Calculated properties

K3F2Cl (P-3m1)
functional: hybrid DFT (HSE06)
enthalpy of formation: -2.52 eV atom⁻¹

LiAgSe (lithium silver selenide) (F-43m)
functional: hybrid DFT (HSE06)
enthalpy of formation: -0.79 eV atom⁻¹

LaY3Ag2 intermetallic (P4/mmm)
functional: rSCAN
enthalpy of formation: -0.21 eV atom⁻¹

CeAgGe (cerium silver germanide) (P63mc)
functional: hybrid DFT (HSE06)
enthalpy of formation: -0.96 eV atom⁻¹

Tl2ZrCl4Br2 (C2/m)
functional: DFT-PBEsol
enthalpy of formation: -1.46 eV atom⁻¹

Ti4GaC2S (P-6m2)
functional: MACE-MPA-0 (machine-learned potential)
enthalpy of formation: -1.03 eV atom⁻¹

K2SnTaO6 (potassium tin tantalum oxide) (Fm-3m)
functional: DFT (r2SCAN)
enthalpy of formation: -2.22 eV atom⁻¹

CaPb2WO6 (calcium lead tungsten oxide) (C2/m)
functional: hybrid DFT (HSE06)
enthalpy of formation: -1.95 eV atom⁻¹

TiTaS3Se (P3m1)
functional: DFT (LDA)
enthalpy of formation: -1.26 eV atom⁻¹

Ti2TaNbN4 (titanium tantalum niobium nitride) (I4/mmm)
functional: DFT (r2SCAN)
enthalpy of formation: -1.52 eV atom⁻¹

ZrTaSi (zirconium tantalum silicide) (I4/mmm)
functional: r2SCAN+D3(BJ)
enthalpy of formation: -0.79 eV atom⁻¹

ZrCoCuZn intermetallic (F-43m)
functional: MS-B86bl
enthalpy of formation: -0.25 eV atom⁻¹

SrWF6 (P312)
functional: SCAN+rVV10
enthalpy of formation: -3.01 eV atom⁻¹

TiSTe (P-6m2)
functional: r2SCAN+rVV10
enthalpy of formation: -0.99 eV atom⁻¹

Mg3Zn2Sn (P4/mmm)
functional: DFT-PBEsol
enthalpy of formation: -0.08 eV atom⁻¹

Pb5C4Ge (I-4)
functional: hybrid DFT (HSE06)
enthalpy of formation: 1.33 eV atom⁻¹